Q: What does transition-state theory on rev-vdW-DF2//r2SCAN+rVV10 give for the reaction imidazole → C3H3N2* + H* (by C-H scission) on pristine Cu(111) (0.88 nm² cell, gas at 10 Pa) (remark: this method missed its lab check on sticking probabilities)?
A: The k_B T² d ln k/dT for the reaction from the adsorbed state at 250 °C is 1.01 eV, the log10 of the first-order rate constant for reaction of the adsorbed species, in s⁻¹, at 250 °C is 2.7, the decadic logarithm of the reverse reaction rate constant, k in s⁻¹, at 250 °C is 4.4 and the log10 of the probability of reaction per gas-surface collision at 250 °C is -7.0.

Task: estimate the r2SCAN ΔSCF result for an O atom (neighbours Ga at 1.81 Å (which has 4 O), Zn at 2.05 Å (4 O), In at 2.14 Å (6 O)) in amorphous In-Ga-Zn oxide (In:Ga:Zn = 4:2:3) (defect-free, quenched sample 4) (remark: not checked against measurements; a learned potential made the glass).
Answer: O 1s chemical shift in binding energy, referenced to the average of all O sites in the defect-free film -0.23 eV